Computed values

At the r2SCAN, against HSE06's band edges level, Li(Zn) in Cl₂S₂Zn₃ (space group Cm, #8) shows a depth of the donor charge transition level from the CBM of 3.62 eV, an acceptor ionization energy of the dopant of 0.64 eV and a depth ΔE of the deepest defect level from the closer of Ec and Ev of 0.64 eV.